DFT results

Ti-site Al in TiN(111)/o-phase Hf0.5Zr0.5O2/TiN(111) (in the electrode's outer plane at interface 1, at a site bonded to 3 N + 1 O + 1 Zr, 6.3×10¹³ per cm²) was studied in LAK (remark: one site in one model; includes another atom's leaving its site; unstable Bader basins), where its net atomic charge of Al from Bader analysis equals 0.14 e.

Within ωB97M-V//ωB97X-D3(BJ), gaseous GaF2(NH2) (name: amidodifluorogallium) is found to have a contribution of nitrogen 2p atomic orbitals to the molecular orbital that loses an electron on vertical ionization of 92 %, a contribution of gallium 4p atomic orbitals to the molecular orbital that loses an electron on vertical ionization of 4 % and a root-mean-square (RMS) radius of the orbital from which the electron is removed in vertical ionization of 1.1 Å.

An O atom (neighbours Ga at 1.88 Å (which has 5 O), Ga at 2.05 Å (5 O), In at 2.10 Å (5 O), In at 2.37 Å (6 O)) in amorphous indium gallium oxide with an atomic In:Ga ratio of 1:1 (defect-free, quenched sample 3, 1 eV broadening, energy scale calibrated to ZnO's measured peak) was studied in LAK with a full core hole on r²SCAN geometries (remark: such values missed their lab check; a learned potential made the glass), where its leading-edge position of the O K-edge XAS at σ_abs = 0.25 Mb equals 532.16 eV, its O K-edge XAS intensity-weighted average energy (IWAE, 528–548 eV) equals 538.93 eV, its X-ray absorption peak energy Ep (O K edge, 1st of 4 peaks) equals 534.8 eV, its O K-edge absorption peak energy (2nd of 4 peaks) equals 536.6 eV, its O K-edge photoabsorption peak location (no. 3 of 4) equals 540.0 eV and its O K-edge XAS peak position (4th of 4 peaks) equals 546.7 eV.

the C54 TiSi2(001) / 3 atomic planes of Ta-terminated rock-salt TaN(111) / bcc Mo(110) junction (listed from the bottom up, matched at 6:14:16 surface cells, strained by up to 2.5%, each crystal's close-packed rows turned from the last one's by 18° then 0°, with a the shortest axis and c the longest) was studied in PBEsol + Landauer transport (remark: the same calculation in r2SCAN missed its lab check on sharp joins of pure metals; an idealized interface), where its specific resistance equals 2.53 fΩ m², its average electron backscattering probability at the interface for incidence from the lower TiSi2 equals 52.2 %, its R̄ (incident from top Mo) equals 78.1 % and its area-normalised Landauer conductance, G/A equals 0.2576 ×10¹⁵ S/m².

Within RPBE//r²SCAN+rVV10, the reaction Al* + N2H4(g) → Al(N2H4)* at a top Al atom (originally bonded to 5 F) on α-AlF3(01-12) at its fivefold site (1.92 nm² cell) (remark: not checked against measurements) is found to have a reaction energy for uptake of the ligand of -1.58 eV.

an isolated pair of neutral As and La atoms (lowest electronic state found, relative to the separate atoms) was studied in scalar-relativistic r²SCAN (remark: not checked against measurements; r2SCAN's free La atom has a configuration that isn't the lowest in CCSD(T)), where its pair interaction energy at an interatomic distance of 1.1 Å equals 142.9 eV, its pair interaction energy at an interatomic distance of 1.2 Å equals 96.55 eV, its pair interaction energy at an interatomic distance of 1.3 Å equals 65.04 eV, its pair interaction energy at an interatomic distance of 1.4 Å equals 43.14 eV, its pair interaction energy at an interatomic distance of 1.5 Å equals 28.14 eV and its pair interaction energy at an interatomic distance of 1.6 Å equals 17.80 eV.

Within r²SCAN with semicore states, a Zn atom (bonded to 5 O at 1.91 to 2.34 Å) in amorphous In-Ga-Zn-O (In:Ga:Zn = 2:1:2) (defect-free, quenched sample 3) (remark: such values missed their lab check; a learned potential made the glass) is found to have a ⁶⁷Zn NMR quadrupolar coupling parameter C_Q of -23.7 MHz.

Within HSE06, Se on O's site in InGaZnO4 in P2/m (with its cations ordered, in its lowest form at each charge) (remark: not checked against measurements) is found to have a lowest eigenvalue of the elastic dipole tensor in charge state +2, with the Fermi level at the VBM (positive for lattice expansion) of 16.1 eV, an intermediate principal value of the elastic dipole tensor (positive = expansive) for charge state +2, Fermi level at the VBM of 19.2 eV and a maximum eigenvalue of the elastic dipole tensor Pij for q = +2 and EF = E_VBM (positive = expansive) of 35.2 eV.

Within RPBE//r²SCAN+rVV10, the etch step *WO2F + *F → WO2F2(g) (the W is an adatom, and takes F from the terrace) on F-covered W(110) (0.9 F atoms per nm² on the terrace) (1.13 nm² cell) (remark: not checked against measurements) is found to have a ΔE to the separated products of 2.49 eV, an energy of reaction to the adsorbed products, desorption energy not included of 0.63 eV, a desorption energy of the gaseous reaction product of 1.86 eV, a ΔEr to the lowest-energy adsorbed product found of 0.24 eV and a desorption energy of the gaseous product from its lowest adsorbed form found of 2.25 eV.

Zn on Ti's site in rutile TiO2 in P42/mnm (charge 0) was studied in r2SCAN, where its Bader charge of one O atom 3.5 Å from the defect center equals -1.18 e, its mean Bader charge on 2 Ti atoms at 3.5 Å from the defect centre equals 2.34 e, its Bader charge of one Ti atom 3.6 Å from the defect center equals 2.33 e, its Bader charge of one O atom 3.6 Å from the defect center equals -1.17 e, its Bader charge of one Ti atom 3.9 Å from the defect center equals 2.29 e and its Bader charge of one O atom 4.3 Å from the defect center equals -0.69 e.

Within r2SCAN, vacancy-assisted silicon migration in dititanium nitride in P42/mnm, no. 136 (on Ti's site, paired with a vacancy of Ti) (remark: not checked against measurements) is found to have a solute–vacancy binding energy (positive = attractive) of 0.53 eV.

the gas-phase reaction Ir(CH2CHCH2)(CO)3 → Ir(CH2CHCH2)(CO)2 + CO was studied in rev-vdW-DF2//PBE0-D3(BJ) (remark: not checked against measurements), where its reaction enthalpy ΔrH at T = 298 K equals 83.1 kJ/mol.

Within B2GP-PLYP-D3(BJ)//ωB97X-D3(BJ), the gas-phase ion-pair formation e⁻ + GaHMe → GaMe⁺ + H⁻ + e⁻ (remark: not checked against measurements) is found to have a thermochemical threshold at 0 K of 8.79 eV.

the Σ3 (11-1)/(-1-15)[1-10] asymmetric tilt grain boundary in bcc Ta was studied in PBEsol (remark: the same calculation in r2SCAN missed its lab check), where its grain boundary energy equals 0.628 J m-2.

Within LAK on r²SCAN geometries, an O atom (bonded to 1 In and 2 Ga; 3.47 Å from the defect) at interstitial H (charge -1; as H on metal; nearest metals Ga at 1.7 Å, Ga at 1.8 Å, Ga at 2.3 Å, Ga at 2.8 Å and In at 3.3 Å) in amorphous indium gallium oxide with an atomic In:Ga ratio of 1:5 (remark: such values missed their lab check; a learned potential made the glass; usually not the lowest form at this charge; the sign means little, as η is near 1) is found to have a C_Q(¹⁷O) of -4.23 MHz.

the gas-phase dissociative ionization e⁻ + TeH(SMe) → TeH + SMe⁺ + 2 e⁻ was studied in B2GP-PLYP-D3(BJ)//ωB97X-D3(BJ) (remark: not checked against measurements), where its thermochemical threshold at 0 K equals 11.15 eV.

Within r²SCAN on HSE06 geometries, a V_In-Ti_In pair in bixbyite indium oxide (charge -1, spin 1/2, on the In site with 6 O at a mean 2.18 Å and the In site with 6 O at a mean 2.19 Å, about C1 symmetry, nucleus: O with 3 In at 2.11 to 2.12 Å, 3.04 Å from the atom with the most spin) (remark: this charge is never the stable one) is found to have a ¹⁷O nuclear quadrupole coupling e²Qq/h of 2.34 MHz and a spin-up minus spin-down electron count in the atom's Voronoi cell of 0.082 electrons.

An F atom (bonded to O of the surface; accepting an H bond from O) of reacted F2 (split into FHO (with OH from the slab, with no bond to the surface) and F (on Si)) on α-quartz SiO2(0001) with 9.7 geminal silanols per nm² (coverage 0.70 per nm²) was studied in HSE06 ΔSCF on r²SCAN+rVV10 geometries (remark: its lab check passed, but had no case like this; other products may be lower; less sure, as electrons probably drifted into a level that the hole pulls down), where its fluorine 1s ionisation energy referred to the adsorbate-free surface's vacuum level after calibration against a single measured line equals 693.13 eV.

The mean line of the regular Pt atoms inside the electrode in a stack of amorphous HfO2 between Pt(111) electrodes was studied in PBEsol on r²SCAN geometries (remark: one small model of the interface; the stack has a lower, rebuilt form), where its spread (standard deviation) of initial-state 4f core-level shifts among platinum atoms equals 0.03 eV.

Interstitial H next to interstitial N in 4H-SiC in P63mc (4H polytype, charge +1, spin 1/2, about Cs symmetry, nucleus: Si with 1 N at 1.77 Å and 3 C at 1.82 to 1.88 Å, 1.77 Å from the atom with the most spin) was studied in r²SCAN on HSE06 geometries, where its spin-up minus spin-down electron count in the atom's Voronoi cell equals 0.004 electrons.

Within r²SCAN+rVV10, a free-standing (001) slab of polar orthorhombic (Pca21) ZrO2 with 6 cation layers (polar axis c, 1×2 cell, with 2 × (OH⁻ added on the positive face and H⁺ added on the negative face), doped with 1 Al for Zr and 1 interstitial H per 53 Å² cell, dopants in the outermost cation layer at the polarization's positive face) (remark: not checked against measurements; sensitive to the arrangement of H) is found to have a ΔE_vac(doped) − ΔE_vac(undoped) with ΔE_vac taken as positive minus negative polar face of -0.27 eV.

Hf(NEt2)4 adsorbed on Ru(0001), with a full layer of H in fcc hollows (coverage 0.63 per nm², intact) was studied in rev-vdW-DF2 (remark: not checked against measurements; at best metastable, as a reacted form is lower in r2SCAN+rVV10), where its adsorption energy, negative when adsorption is favourable equals -1.10 eV.

The reaction [C6H5N]H* + Ru(EtCp)2 → [C6H5N]Ru(EtCp)* + EtCpH (Ru(EtCp)2 = bis(ethylcyclopentadienyl)ruthenium) at a full inhibitor layer of aniline (bound by aniline → C6H6N* + ½ H2; 3.4 per nm²) on bare WC(0001), ending in W (0.88 nm² cell, gas at 10 Pa) was studied in transition-state theory on rev-vdW-DF2//r²SCAN+rVV10 (remark: not checked against measurements; crowded by its periodic images; the product can fall back, so it assumes a further step that takes 1 s; with estimated vibrations), where its log10 of net reaction events per site per second at 150 °C, disregarding competing reactions equals -16.5, its log10 of net reaction events per site per second at 250 °C, disregarding competing reactions equals -16.0 and its log10 of net reaction events per site per second at 350 °C, disregarding competing reactions equals -13.7.

A Te_Si-B_Si pair in silicon (charge 0, Cs but nearly C3v symmetry, atom: the defect's B, with 3 Si and 1 Te as neighbours) was studied in r2SCAN (remark: a nearby empty level may soften the modes too much), where its Einstein frequency along the stiffest axis (all other atoms fixed) equals 594 cm⁻¹, its single-atom vibrational frequency along the axis of intermediate stiffness with all other atoms frozen equals 581 cm⁻¹ and its Einstein wavenumber along the softest principal axis (all other atoms fixed) equals 371 cm⁻¹.